| crystal | symmetry | system | method | remark | substitution energy [eV] |
|---|---|---|---|---|---|
| LaAuOS | No. 4 | substitutional N on the O site (site 2 of 2), 1 out of 8 | r2SCAN | - | 5.3 |
| hcp Co | No. 194 | substitutional Al impurity, 1 out of 36 | PBEsol | - | -0.9 |
| V3Mn4Si | No. 166 | substitutional Sn on the vanadium site (8-fold site), 1 out of 12 | PBEsol | - | 1.5 |
| Mg2Pb5S4Se3 | No. 8 | substitutional Bi on the Se site (site 2 of 3), 1 out of 9 | r2SCAN+rVV10+SOC | - | 2.5 |
| InGaAsSb | No. 17 | substitutional Bi on the Sb site, 1 out of 8 | r2SCAN+SOC | doubtful: it includes the strain energy of another functional's geometry | 0.5 |
| CdZn7S8 | No. 6 | substitutional Hg on the Zn site (site 4 of 7), 1 out of 14 | LDA | doubtful: it includes the strain energy of another functional's geometry | 1.2 |
| D022 VAl3 | I4/mmm | Y substituting for V, 1 in 9 | r2SCAN | - | 1.4 |
| Be3ZnTe4 | No. 215 | substitutional S on the Te site, 1 out of 32 | PBEsol | - | -0.9 |
| Ti6VRh5 | No. 12 | substitutional Ni on the Rh site (next to 4 Rh, 8 Ti and 2 V), 1 out of 15 | PBEsol | - | 0.9 |
| AuCuSn2 | No. 1 | substitutional Ga on the Sn site (site 3 of 6), 1 out of 12 | PBEsol | - | 0.0 |
| PrNi4Cd | F-43m | In substituting for Cd, 1 in 4 | SevenNet-l3i5 (machine-learned potential) | - | -0.2 |
| Sc3ZnAl2 | No. 123 | substitutional Li on the Zn site, 1 out of 4 | HSE06 | - | 0.7 |
| Pt5Al3 | Pbam | Ni substituting for Al (next to 2 Al and 10 Pt), 1 in 12 | r2SCAN | - | 2.0 |
| fergusonite LuNbO4 | C2/c | Fe substituting for Nb, 1 in 4 | r2SCAN | doubtful: it includes the strain energy of another functional's geometry | 7.5 |
| Ba2MgAl7 | No. 115 | substitutional Ag on the Mg site, 1 out of 4 | PBEsol | - | -0.2 |
| MgZn2O3 | No. 11 | substitutional Cd on the Zn site (site 2 of 2), 1 out of 8 | MS-PBEl | doubtful: it includes the strain energy of another functional's geometry | 1.1 |
| Ti2CoPdGe2 | Amm2 | Ir substituting for Co (next to 4 Ge, 2 Pd and 6 Ti), 1 in 6 | r2SCAN | - | -0.6 |
| YRhBC | P4/nmm | O substituting for C, 1 in 8 | r2SCAN | - | -5.7 |
| In4As3Sb | P-4m2 | Te substituting for As (site 2 of 2), 1 in 12 | r2SCAN | doubtful | 0.1 |
| Ca5Ir3O12 | No. 189 | substitutional Cd on the Ca site (6-fold site), 1 out of 10 | r2SCAN | - | 4.6 |
| C14 TaCo2 | - | substitutional Mo on the Ta site, 1 out of 12 | r2SCAN | - | 0.3 |
| famatinite Cu3SbS4 | I-42m | Ga substituting for Cu (site 2 of 2), 1 in 12 | PBEsol | - | -0.3 |
| ZrRhSn | No. 190 | substitutional Ir on the Rh site (9-fold site), 1 out of 12 | PET-MAD-S 1.6 (machine-learned potential) | - | 0.3 |
| α-Sb2Te3 | - | substitutional Co on the Sb site, 1 out of 14 | r2SCAN+rVV10 | - | 0.9 |
| Bi2STeCl2 | No. 156 | substitutional Br on the Cl site (site 1 of 2), 1 out of 8 | HSE06+D3(BJ) | doubtful: it includes the strain energy of another functional's geometry | 0.1 |
| ZnGePAs | No. 24 | substitutional B on the Ge site, 1 out of 8 | LDA | doubtful: it includes the strain energy of another functional's geometry | 0.7 |
| Co3Al3Si | R-3m | As substituting for Si, 1 in 4 | r2SCAN | doubtful | 0.9 |
| WTi2VO8 | No. 65 | substitutional P on the O site (next to 2 Ti and 1 V), 1 out of 16 | HSE06 | not the ground state; doubtful: it includes the strain energy of another functional's geometry | 6.4 |
| stibioclaudetite (SbAsO3) | P21/c | Pb substituting for Sb, 1 in 8 | MACE-MPA-0+D3(BJ) (machine-learned potential) | - | 0.6 |
| Pt2NiZn | No. 123 | substitutional Co on the Ni site, 1 out of 8 | r2SCAN | doubtful: the cells may be in different spin or electronic states, so their differences needn't come from the stated change | -0.7 |
| Ba3ScSn2O9 | No. 164 | substitutional S on the O site (next to 2 Sn), 1 out of 18 | SCAN+rVV10 | doubtful: it includes the strain energy of another functional's geometry | 3.2 |
| Ag3SiF7 | Cm | Sb substituting for Si, 1 in 4 | PBEsol | doubtful | 5.3 |